Relaxed structures from a DFT study of BCl3 adsorbed on chlorinated α-Al2O3(0001), with 5.1 terminal Cl and 5.1 bridging OH per nm²

They can include metastable forms and reference structures, such as a clean host or a free molecule. Learned potentials proposed many of the starting structures, and made any amorphous part.

A slab (Al56BCl17H14O84), relaxed in r2SCAN+rVV10 with the first 49 atoms held:
172
Lattice="12.5758 0 0 -6.2879 10.891 0 0 0 33" pbc="T T F"
Cl 7.958 1.451 5
Cl 3.473 2.996 5
Cl -1.035 4.543 5
Cl 7.07 6.114 5
Cl 2.557 7.667 5
Cl -1.926 9.218 5
Cl 6.163 10.778 5.001
H 1.761 1.189 6.833
H 9.84 2.751 6.829
H 5.354 4.301 6.833
H 0.86 5.86 6.831
H -3.632 7.416 6.831
H 4.453 8.972 6.831
H -0.038 10.528 6.832
Al 7.937 1.525 7.087
Al 3.446 3.079 7.087
Al -1.046 4.635 7.087
Al 7.04 6.192 7.087
Al 2.547 7.748 7.087
Al -1.944 9.303 7.087
Al 6.141 10.86 7.087
O 1.212 1.088 7.631
O 9.296 2.645 7.631
O 4.805 4.2 7.631
O 0.312 5.756 7.629
O -4.177 7.312 7.631
O 3.905 8.868 7.629
O -0.585 10.424 7.63
O 10.987 0.624 7.8
O 3.785 1.535 7.829
O 6.496 2.179 7.801
O -0.706 3.09 7.828
O 2.005 3.735 7.8
O 7.378 4.646 7.828
O -2.487 5.291 7.801
O 2.886 6.202 7.827
O 5.598 6.847 7.8
O -1.605 7.758 7.828
O 1.106 8.403 7.801
O 6.479 9.314 7.828
O -3.385 9.959 7.801
O 1.988 10.87 7.827
Al 5.338 1.126 8.641
Al 0.847 2.682 8.64
Al 8.931 4.238 8.641
Al 4.44 5.794 8.639
Al -0.051 7.349 8.64
Al -4.543 8.906 8.641
Al 3.542 10.462 8.64
Al 2.735 0.52 8.987
Al 10.819 2.076 8.985
Al 6.328 3.632 8.987
Al 1.837 5.188 8.986
Al -2.655 6.744 8.986
Al 5.43 8.3 8.986
Al 0.938 9.855 8.986
O 4.308 0.078 9.88
O 6.746 0.546 9.913
O 9.61 0.964 9.923
O -0.183 1.634 9.879
O 2.255 2.102 9.912
O 5.119 2.52 9.924
O 7.901 3.19 9.88
O 10.339 3.658 9.912
O 0.627 4.076 9.923
O 3.41 4.746 9.879
O 5.848 5.214 9.912
O 8.711 5.632 9.923
O -1.082 6.302 9.879
O 1.357 6.769 9.912
O 4.22 7.187 9.922
O 7.003 7.858 9.879
O -3.134 8.325 9.913
O -0.271 8.743 9.924
O 2.511 9.414 9.879
O 4.95 9.881 9.912
O -4.762 10.299 9.924
Al 12.562 0.003 10.736
Al 8.071 1.559 10.737
Al 3.58 3.115 10.737
Al -0.912 4.671 10.736
Al 7.173 6.227 10.737
Al 2.682 7.783 10.736
Al -1.81 9.338 10.738
Al 5.408 1.029 11.246
Al 0.917 2.585 11.245
Al 9.001 4.141 11.245
Al 4.51 5.697 11.245
Al 0.018 7.253 11.245
Al -4.473 8.809 11.246
Al 3.611 10.365 11.245
O 8.36 0.068 12.058
O 11.224 0.488 12.069
O 1.087 0.955 12.103
O 3.869 1.623 12.058
O 6.733 2.043 12.07
O 9.172 2.51 12.103
O -0.623 3.179 12.057
O 2.242 3.599 12.069
O 4.681 4.066 12.103
O 7.462 4.735 12.059
O -2.25 5.155 12.069
O 0.189 5.622 12.102
O 2.97 6.291 12.058
O 5.835 6.711 12.069
O 8.274 7.178 12.104
O -1.521 7.847 12.06
O 1.343 8.267 12.069
O 3.782 8.734 12.102
O 6.563 9.403 12.058
O -3.148 9.823 12.07
O -0.709 10.289 12.104
Al 2.66 0.512 13.001
Al 10.744 2.068 13.001
Al 6.253 3.624 13.002
Al 1.761 5.18 13.001
Al -2.73 6.736 13.002
Al 5.354 8.292 13.001
Al 0.863 9.847 13.002
Al 8.141 1.463 13.336
Al 3.649 3.019 13.336
Al -0.843 4.575 13.335
Al 7.242 6.131 13.337
Al 2.751 7.686 13.336
Al -1.74 9.242 13.339
Al -6.232 10.798 13.336
O 6.984 0.411 14.181
O 9.693 1.05 14.153
O 2.492 1.967 14.181
O 5.201 2.605 14.154
O -1.999 3.523 14.181
O 0.709 4.161 14.153
O 6.085 5.079 14.182
O 8.794 5.717 14.153
O 1.594 6.635 14.182
O 4.303 7.273 14.154
O -2.898 8.191 14.184
O -0.188 8.828 14.157
O 5.187 9.747 14.181
O -4.68 10.385 14.154
O -0.309 1.498 14.358
O 7.776 3.053 14.359
O 3.284 4.61 14.359
O -1.208 6.165 14.358
O 6.877 7.722 14.36
O 2.386 9.278 14.357
O -2.104 10.833 14.363
Al 5.544 1.064 14.9
Al 1.051 2.619 14.897
Al 9.135 4.175 14.897
Al 4.643 5.731 14.899
Al 0.151 7.285 14.899
Al -4.34 8.843 14.9
Al 3.745 10.398 14.897
H 11.724 1.388 15.159
H 7.236 2.942 15.162
H 2.742 4.5 15.16
H -1.748 6.053 15.16
H 6.334 7.612 15.161
H 1.843 9.169 15.158
H -2.648 10.724 15.162
Cl 5.556 1.16 16.987
Cl 1.05 2.709 16.983
Cl 9.135 4.265 16.983
Cl 4.64 5.82 16.985
Cl 0.139 7.358 16.987
Cl -4.347 8.94 16.986
Cl 3.739 10.487 16.984
Cl -0.514 0.897 19.887
Cl 9.214 1.881 19.915
B 10.922 2.212 19.899
Cl -1.084 3.855 19.903

A slab (Al56BCl17H14O84), relaxed in r2SCAN+rVV10 with the first 49 atoms held:
172
Lattice="12.5758 0 0 -6.2879 10.891 0 0 0 33" pbc="T T F"
Cl 7.958 1.451 5
Cl 3.473 2.996 5
Cl -1.035 4.543 5
Cl 7.07 6.114 5
Cl 2.557 7.667 5
Cl -1.926 9.218 5
Cl 6.163 10.778 5.001
H 1.761 1.189 6.833
H 9.84 2.751 6.829
H 5.354 4.301 6.833
H 0.86 5.86 6.831
H -3.632 7.416 6.831
H 4.453 8.972 6.831
H -0.038 10.528 6.832
Al 7.937 1.525 7.087
Al 3.446 3.079 7.087
Al -1.046 4.635 7.087
Al 7.04 6.192 7.087
Al 2.547 7.748 7.087
Al -1.944 9.303 7.087
Al 6.141 10.86 7.087
O 1.212 1.088 7.631
O 9.296 2.645 7.631
O 4.805 4.2 7.631
O 0.312 5.756 7.629
O -4.177 7.312 7.631
O 3.905 8.868 7.629
O -0.585 10.424 7.63
O 10.987 0.624 7.8
O 3.785 1.535 7.829
O 6.496 2.179 7.801
O -0.706 3.09 7.828
O 2.005 3.735 7.8
O 7.378 4.646 7.828
O -2.487 5.291 7.801
O 2.886 6.202 7.827
O 5.598 6.847 7.8
O -1.605 7.758 7.828
O 1.106 8.403 7.801
O 6.479 9.314 7.828
O -3.385 9.959 7.801
O 1.988 10.87 7.827
Al 5.338 1.126 8.641
Al 0.847 2.682 8.64
Al 8.931 4.238 8.641
Al 4.44 5.794 8.639
Al -0.051 7.349 8.64
Al -4.543 8.906 8.641
Al 3.542 10.462 8.64
Al 2.735 0.52 8.987
Al 10.819 2.077 8.985
Al 6.328 3.632 8.987
Al 1.837 5.188 8.986
Al -2.655 6.744 8.986
Al 5.43 8.3 8.986
Al 0.938 9.855 8.986
O 4.308 0.078 9.88
O 6.746 0.546 9.912
O 9.61 0.964 9.923
O -0.184 1.634 9.879
O 2.255 2.102 9.913
O 5.119 2.52 9.924
O 7.901 3.19 9.879
O 10.339 3.658 9.912
O 0.627 4.076 9.923
O 3.41 4.746 9.879
O 5.848 5.214 9.912
O 8.711 5.632 9.923
O -1.082 6.302 9.879
O 1.357 6.769 9.912
O 4.22 7.188 9.922
O 7.002 7.858 9.88
O -3.135 8.325 9.913
O -0.271 8.743 9.923
O 2.511 9.413 9.879
O 4.95 9.881 9.912
O -4.763 10.299 9.924
Al 12.562 0.003 10.736
Al 8.071 1.559 10.736
Al 3.58 3.115 10.737
Al -0.911 4.671 10.736
Al 7.173 6.227 10.737
Al 2.682 7.782 10.736
Al -1.81 9.338 10.736
Al 5.407 1.03 11.245
Al 0.917 2.585 11.245
Al 9.001 4.141 11.245
Al 4.51 5.697 11.245
Al 0.018 7.253 11.245
Al -4.473 8.809 11.245
Al 3.611 10.364 11.244
O 8.36 0.068 12.057
O 11.224 0.487 12.069
O 1.087 0.954 12.103
O 3.868 1.623 12.059
O 6.733 2.044 12.069
O 9.172 2.51 12.102
O -0.623 3.179 12.058
O 2.241 3.599 12.069
O 4.68 4.066 12.103
O 7.462 4.735 12.058
O -2.25 5.155 12.069
O 0.19 5.622 12.103
O 2.97 6.291 12.058
O 5.835 6.711 12.07
O 8.273 7.178 12.103
O -1.521 7.847 12.058
O 1.343 8.267 12.069
O 3.782 8.734 12.104
O 6.563 9.403 12.059
O -3.148 9.823 12.07
O -0.709 10.29 12.103
Al 2.659 0.512 13.002
Al 10.744 2.068 13
Al 6.252 3.624 13.001
Al 1.761 5.179 13.002
Al -2.73 6.735 13.001
Al 5.354 8.291 13.002
Al 0.862 9.848 13
Al 8.139 1.464 13.335
Al 3.649 3.018 13.336
Al -0.842 4.574 13.336
Al 7.242 6.13 13.336
Al 2.751 7.686 13.336
Al -1.74 9.242 13.336
Al -6.232 10.798 13.336
O 6.983 0.411 14.181
O 9.692 1.05 14.151
O 2.491 1.967 14.182
O 5.201 2.605 14.154
O -2 3.523 14.181
O 0.709 4.161 14.154
O 6.085 5.079 14.18
O 8.794 5.716 14.154
O 1.593 6.635 14.182
O 4.303 7.272 14.153
O -2.897 8.19 14.181
O -0.188 8.829 14.153
O 5.187 9.746 14.183
O -4.681 10.384 14.153
O -0.31 1.498 14.358
O 7.775 3.054 14.359
O 3.283 4.61 14.357
O -1.208 6.165 14.356
O 6.878 7.721 14.362
O 2.386 9.277 14.361
O -2.106 10.832 14.36
Al 5.542 1.063 14.899
Al 1.05 2.619 14.899
Al 9.134 4.174 14.899
Al 4.644 5.73 14.898
Al 0.15 7.286 14.897
Al -4.338 8.843 14.898
Al 3.744 10.4 14.894
H 11.724 1.388 15.159
H 7.232 2.943 15.159
H 2.742 4.499 15.159
H -1.75 6.055 15.158
H 6.335 7.609 15.162
H 1.839 9.17 15.159
H -2.647 10.72 15.162
Cl 5.545 1.15 16.985
Cl 1.044 2.705 16.986
Cl 9.132 4.262 16.985
Cl 4.642 5.818 16.983
Cl 0.134 7.371 16.984
Cl -4.325 8.943 16.984
Cl 3.74 10.52 16.983
Cl 2.72 7.775 19.617
Cl 5.671 8.392 19.635
B 4.032 8.853 19.996
Cl 3.706 10.39 20.742

A slab (Al56BCl17H14O84), relaxed in r2SCAN+rVV10 with the first 49 atoms held:
172
Lattice="12.5758 0 0 -6.2879 10.891 0 0 0 33" pbc="T T F"
Cl 7.958 1.451 5
Cl 3.473 2.996 5
Cl -1.035 4.543 5
Cl 7.07 6.114 5
Cl 2.557 7.667 5
Cl -1.926 9.218 5
Cl 6.163 10.778 5.001
H 1.761 1.189 6.833
H 9.84 2.751 6.829
H 5.354 4.301 6.833
H 0.86 5.86 6.831
H -3.632 7.416 6.831
H 4.453 8.972 6.831
H -0.038 10.528 6.832
Al 7.937 1.525 7.087
Al 3.446 3.079 7.087
Al -1.046 4.635 7.087
Al 7.04 6.192 7.087
Al 2.547 7.748 7.087
Al -1.944 9.303 7.087
Al 6.141 10.86 7.087
O 1.212 1.088 7.631
O 9.296 2.645 7.631
O 4.805 4.2 7.631
O 0.312 5.756 7.629
O -4.177 7.312 7.631
O 3.905 8.868 7.629
O -0.585 10.424 7.63
O 10.987 0.624 7.8
O 3.785 1.535 7.829
O 6.496 2.179 7.801
O -0.706 3.09 7.828
O 2.005 3.735 7.8
O 7.378 4.646 7.828
O -2.487 5.291 7.801
O 2.886 6.202 7.827
O 5.598 6.847 7.8
O -1.605 7.758 7.828
O 1.106 8.403 7.801
O 6.479 9.314 7.828
O -3.385 9.959 7.801
O 1.988 10.87 7.827
Al 5.338 1.126 8.641
Al 0.847 2.682 8.64
Al 8.931 4.238 8.641
Al 4.44 5.794 8.639
Al -0.051 7.349 8.64
Al -4.543 8.906 8.641
Al 3.542 10.462 8.64
Al 2.735 0.52 8.988
Al 10.819 2.076 8.986
Al 6.328 3.632 8.987
Al 1.837 5.187 8.986
Al -2.655 6.744 8.986
Al 5.43 8.3 8.987
Al 0.938 9.855 8.986
O 4.308 0.078 9.881
O 6.746 0.546 9.914
O 9.61 0.964 9.924
O -0.184 1.634 9.88
O 2.255 2.102 9.914
O 5.119 2.52 9.925
O 7.901 3.19 9.881
O 10.339 3.658 9.913
O 0.627 4.076 9.924
O 3.41 4.746 9.88
O 5.848 5.214 9.913
O 8.711 5.632 9.924
O -1.082 6.302 9.88
O 1.357 6.769 9.913
O 4.22 7.187 9.923
O 7.002 7.858 9.88
O -3.135 8.325 9.914
O -0.271 8.743 9.924
O 2.511 9.414 9.88
O 4.95 9.881 9.913
O -4.763 10.299 9.925
Al 12.562 0.003 10.738
Al 8.071 1.559 10.738
Al 3.58 3.115 10.737
Al -0.912 4.671 10.737
Al 7.173 6.227 10.737
Al 2.681 7.782 10.737
Al -1.81 9.338 10.738
Al 5.408 1.029 11.246
Al 0.916 2.585 11.245
Al 9 4.141 11.245
Al 4.509 5.697 11.245
Al 0.018 7.253 11.245
Al -4.473 8.809 11.246
Al 3.611 10.364 11.246
O 8.36 0.068 12.06
O 11.224 0.488 12.072
O 1.087 0.955 12.106
O 3.869 1.623 12.059
O 6.733 2.043 12.071
O 9.171 2.511 12.105
O -0.623 3.179 12.06
O 2.241 3.599 12.071
O 4.68 4.066 12.104
O 7.461 4.735 12.06
O -2.25 5.155 12.07
O 0.189 5.622 12.104
O 2.97 6.291 12.059
O 5.834 6.711 12.071
O 8.273 7.178 12.104
O -1.521 7.847 12.059
O 1.343 8.266 12.07
O 3.782 8.734 12.104
O 6.564 9.403 12.06
O -3.148 9.822 12.071
O -0.709 10.289 12.105
Al 2.66 0.511 13.002
Al 10.743 2.068 13.002
Al 6.253 3.624 13.002
Al 1.761 5.18 13.002
Al -2.73 6.736 13.002
Al 5.354 8.291 13.002
Al 0.863 9.847 13.003
Al 8.14 1.462 13.338
Al 3.65 3.018 13.337
Al -0.843 4.574 13.336
Al 7.242 6.13 13.337
Al 2.751 7.686 13.337
Al -1.74 9.242 13.338
Al -6.232 10.798 13.339
O 6.983 0.411 14.184
O 9.693 1.05 14.155
O 2.492 1.966 14.182
O 5.201 2.605 14.156
O -2 3.523 14.184
O 0.708 4.161 14.154
O 6.085 5.079 14.183
O 8.794 5.717 14.155
O 1.593 6.635 14.183
O 4.302 7.272 14.156
O -2.898 8.19 14.182
O -0.188 8.828 14.157
O 5.186 9.746 14.183
O -4.68 10.384 14.156
O -0.307 1.498 14.367
O 7.775 3.054 14.36
O 3.284 4.609 14.36
O -1.208 6.165 14.358
O 6.876 7.721 14.36
O 2.385 9.277 14.358
O -2.105 10.833 14.36
Al 5.541 1.062 14.901
Al 1.052 2.62 14.897
Al 9.134 4.175 14.899
Al 4.642 5.73 14.9
Al 0.151 7.285 14.901
Al -4.34 8.841 14.899
Al 3.744 10.397 14.899
H 11.719 1.388 15.163
H 7.231 2.943 15.16
H 2.742 4.497 15.162
H -1.752 6.054 15.159
H 6.332 7.61 15.159
H 1.842 9.166 15.159
H -2.648 10.721 15.16
Cl 5.532 1.149 16.988
Cl 1.091 2.738 16.985
Cl 9.125 4.268 16.986
Cl 4.639 5.816 16.987
Cl 0.141 7.362 16.988
Cl -4.338 8.922 16.986
Cl 3.739 10.485 16.984
Cl 10.85 2.276 19.62
Cl -6.072 10.861 19.631
B -0.155 1.629 19.999
Cl 1.043 2.64 20.751

A slab (Al56BCl17H14O84), relaxed in r2SCAN+rVV10 with the first 49 atoms held:
172
Lattice="12.5758 0 0 -6.2879 10.891 0 0 0 33" pbc="T T F"
Cl 7.958 1.451 5
Cl 3.473 2.996 5
Cl -1.035 4.543 5
Cl 7.07 6.114 5
Cl 2.557 7.667 5
Cl -1.926 9.218 5
Cl 6.163 10.778 5.001
H 1.761 1.189 6.833
H 9.84 2.751 6.829
H 5.354 4.301 6.833
H 0.86 5.86 6.831
H -3.632 7.416 6.831
H 4.453 8.972 6.831
H -0.038 10.528 6.832
Al 7.937 1.525 7.087
Al 3.446 3.079 7.087
Al -1.046 4.635 7.087
Al 7.04 6.192 7.087
Al 2.547 7.748 7.087
Al -1.944 9.303 7.087
Al 6.141 10.86 7.087
O 1.212 1.088 7.631
O 9.296 2.645 7.631
O 4.805 4.2 7.631
O 0.312 5.756 7.629
O -4.177 7.312 7.631
O 3.905 8.868 7.629
O -0.585 10.424 7.63
O 10.987 0.624 7.8
O 3.785 1.535 7.829
O 6.496 2.179 7.801
O -0.706 3.09 7.828
O 2.005 3.735 7.8
O 7.378 4.646 7.828
O -2.487 5.291 7.801
O 2.886 6.202 7.827
O 5.598 6.847 7.8
O -1.605 7.758 7.828
O 1.106 8.403 7.801
O 6.479 9.314 7.828
O -3.385 9.959 7.801
O 1.988 10.87 7.827
Al 5.338 1.126 8.641
Al 0.847 2.682 8.64
Al 8.931 4.238 8.641
Al 4.44 5.794 8.639
Al -0.051 7.349 8.64
Al -4.543 8.906 8.641
Al 3.542 10.462 8.64
Al 2.734 0.521 8.984
Al 10.818 2.079 8.986
Al 6.328 3.632 8.985
Al 1.837 5.188 8.986
Al -2.654 6.743 8.989
Al 5.43 8.299 8.986
Al 0.938 9.854 8.986
O 4.307 0.077 9.877
O 6.746 0.543 9.908
O 9.608 0.965 9.921
O -0.187 1.638 9.877
O 2.253 2.103 9.908
O 5.119 2.52 9.918
O 7.903 3.193 9.878
O 10.343 3.664 9.921
O 0.625 4.077 9.927
O 3.411 4.745 9.876
O 5.851 5.212 9.913
O 8.715 5.632 9.93
O -1.084 6.302 9.887
O 1.354 6.768 9.913
O 4.222 7.188 9.919
O 7.005 7.854 9.882
O -3.135 8.323 9.915
O -0.274 8.74 9.927
O 2.511 9.412 9.878
O 4.949 9.882 9.909
O -4.763 10.299 9.919
Al 12.562 0.006 10.727
Al 8.069 1.561 10.729
Al 3.581 3.113 10.73
Al 7.174 6.222 10.743
Al 2.681 7.78 10.733
Al -1.811 9.339 10.738
Al -0.909 4.675 10.752
Al 5.409 1.025 11.24
Al 0.911 2.592 11.241
Al 4.514 5.695 11.242
Al -4.475 8.803 11.245
Al 3.609 10.364 11.243
Al 9.007 4.144 11.25
Al 0.013 7.256 11.253
O 3.869 1.626 12.043
O 2.976 6.291 12.046
O 6.56 9.402 12.046
O 8.358 0.061 12.058
O 11.221 0.492 12.065
O 1.082 0.96 12.085
O 6.732 2.038 12.054
O 9.177 2.511 12.1
O -0.623 3.187 12.074
O 2.242 3.602 12.063
O 4.686 4.064 12.1
O 7.47 4.74 12.066
O -2.251 5.162 12.103
O 0.185 5.621 12.11
O 5.839 6.708 12.068
O 8.277 7.178 12.126
O -1.533 7.842 12.075
O 1.342 8.268 12.071
O 3.784 8.731 12.095
O -3.151 9.819 12.065
O -0.714 10.288 12.1
Al 2.656 0.519 12.975
Al 10.743 2.073 13.01
Al 6.259 3.617 13.001
Al 1.767 5.176 12.99
Al -2.734 6.742 13.032
Al 5.356 8.291 12.992
Al 0.856 9.843 13.015
Al 8.137 1.453 13.32
Al 3.655 3.019 13.328
Al 2.761 7.688 13.328
Al -1.759 9.246 13.339
Al 6.333 10.803 13.317
Al -0.837 4.589 13.366
Al 7.246 6.127 13.351
O 9.685 1.051 14.148
O 1.604 6.619 14.148
O 4.309 7.268 14.149
O -0.212 8.833 14.144
O -4.685 10.402 14.114
O 6.98 0.414 14.181
O 2.495 1.965 14.158
O 5.199 2.599 14.151
O -1.994 3.534 14.213
O 0.719 4.155 14.169
O 6.086 5.076 14.186
O 8.8 5.714 14.207
O -2.917 8.205 14.223
O 5.184 9.747 14.167
O 7.751 3.053 14.286
O -2.117 10.841 14.342
O -0.317 1.496 14.353
O 3.29 4.606 14.351
O -1.155 6.187 14.438
O 6.872 7.721 14.357
O 2.392 9.26 14.377
Al 5.535 1.057 14.896
Al 1.057 2.6 14.886
Al 9.109 4.139 14.903
Al 4.643 5.727 14.897
Al 0.218 7.33 14.908
Al -4.38 8.879 14.893
Al 3.742 10.398 14.893
H 7.249 2.933 15.114
H 2.737 4.496 15.144
H 6.31 7.636 15.148
H -2.677 10.761 15.134
H 11.737 1.358 15.165
H -1.721 6.102 15.231
H 1.917 9.058 15.218
Cl 0.846 7.817 16.869
Cl -4.653 9.184 16.949
Cl 5.464 1.099 16.985
Cl 1.129 2.58 16.975
Cl 8.808 3.788 16.96
Cl 4.634 5.81 16.986
Cl 3.839 10.549 16.976
Cl -2.389 6.861 17.33
B -2.018 5.863 18.741
Cl -0.582 4.909 18.755
Cl -3.099 5.928 20.087
